Computed values

With HSE06, we obtain for the (110) surface of Rh2AgSi (P4/mmm) (8.1 Å film) (remark: doubtful: it includes the strain energy of another functional's geometry) a surface formation energy of 1.69 J/m².
Calculations on a (11-20)-oriented MgPbSSe surface (P-6m2, hexagonal) (film thickness 6.0 Å) with PET-OMat-S (machine-learned potential) yield a surface formation energy of 0.47 J/m².
Calculations on a (110)-oriented HgTl surface (Pm-3m, cubic) (film thickness 8.0 Å) with SG4 yield a surface formation energy of 0.32 J/m².
Calculations on the (10-10) surface of Mg3Pd4Al2 (P-3m1) (11.3 Å film) with HSE06 (remark: doubtful: it includes the strain energy of another functional's geometry) yield a surface formation energy of 1.39 J/m².
With PBEsol, we obtain for a (001)-oriented Hf6Fe5Ni surface (Immm, orthorhombic) (film thickness 6.6 Å) a surface formation energy of 2.46 J/m².
With vdW-DF3-opt2, we obtain for a (110)-oriented YSc2In2N5 surface (I4/mmm, tetragonal) (film thickness 9.3 Å) (remark: doubtful: it includes the strain energy of another functional's geometry) a surface formation energy of 1.09 J/m².
With r2SCAN, we obtain for a (110)-oriented AgP3O8 surface (C2/m, monoclinic) (film thickness 8.2 Å) a surface formation energy of 0.14 J/m².
Calculations on a (10-11)-oriented Fe4Ni surface (R-3m, rhombohedral) (film thickness 8.4 Å) with SOGGA (remark: doubtful: it includes the strain energy of another functional's geometry) yield a surface formation energy of 2.78 J/m².
With HSE12s, we obtain for a (110)-oriented PtPd2Cu surface (Cmcm, orthorhombic) (film thickness 10.8 Å) (remark: doubtful: it includes the strain energy of another functional's geometry) a surface formation energy of 1.78 J/m².
With PBEsol, we obtain for a (010)-oriented ZrNbSi surface (Pnma, orthorhombic) (film thickness 5.4 Å) a surface formation energy of 2.60 J/m².
Calculations on the (100) surface of Co2Cu5 (Immm) (4.9 Å film) with r2SCAN yield a surface formation energy of 1.91 J/m².
With PET-OMAD-S (machine-learned potential), we obtain for a (001)-oriented K2TeSe3 surface (P21/c, monoclinic) (film thickness 6.3 Å) a surface formation energy of 0.11 J/m².
With LDA, we obtain for a (010)-oriented MnBiS2Cl surface (Pnma, orthorhombic) (film thickness 3.8 Å) (remark: not the ground state; doubtful: it includes the strain energy of another functional's geometry) a surface formation energy of 0.49 J/m².
Calculations on a (11-20)-oriented Sr2BiI surface (R-3m, rhombohedral) (film thickness 4.9 Å) with HSE06 yield a surface formation energy of 0.43 J/m².
Calculations on a (11-20)-oriented Co2PtNiCu4 surface (P3m1, trigonal) (film thickness 5.1 Å) with HSE06 (remark: doubtful: it includes the strain energy of another functional's geometry) yield a surface formation energy of 1.58 J/m².
Calculations on a (110)-oriented manganese aluminum surface (Pm-3m, cubic) (film thickness 10.3 Å) with HSE06 (remark: doubtful: it includes the strain energy of another functional's geometry) yield a surface formation energy of 1.13 J/m².
With r2SCAN+rVV10, we obtain for a (100)-oriented LaCoNiP2 surface (I-4m2, tetragonal) (film thickness 7.6 Å) (remark: doubtful: it includes the strain energy of another functional's geometry) a surface formation energy of 1.58 J/m².
With PET-OMAD-S (machine-learned potential), we obtain for a (100)-oriented TiNb7 surface (I4/mmm, tetragonal) (film thickness 9.2 Å) a surface formation energy of 2.04 J/m².
Calculations on a (110)-oriented Ba2Ca3Ag2 surface (C2/m, monoclinic) (film thickness 8.4 Å) with WC (remark: doubtful: it includes the strain energy of another functional's geometry) yield a surface formation energy of 0.53 J/m².
Calculations on the (110) surface of Y2RuNi (Fm-3m) (4.7 Å film) with HSE06 (remark: doubtful: it includes the strain energy of another functional's geometry) yield a surface formation energy of 1.26 J/m².
Calculations on the (100) surface of Ga4AlPSb4 (Imm2) (4.2 Å film) with rev-vdW-DF2 (remark: doubtful: it includes the strain energy of another functional's geometry) yield a surface formation energy of 0.52 J/m².
With r2SCAN, we obtain for the (110) surface of RhCoNiAl3 (P4mm) (8.2 Å film) (remark: doubtful: it includes the strain energy of another functional's geometry) a surface formation energy of 1.99 J/m².
Calculations on a (100)-oriented Ag4Al5 surface (P-1, triclinic) (film thickness 12.1 Å) with HSE12 (remark: doubtful: it includes the strain energy of another functional's geometry) yield a surface formation energy of 0.98 J/m².
Calculations on a (100)-oriented NiCu2Al surface (I4/mmm, tetragonal) (film thickness 5.3 Å) with EAM (force field) yield a surface formation energy of 1.49 J/m².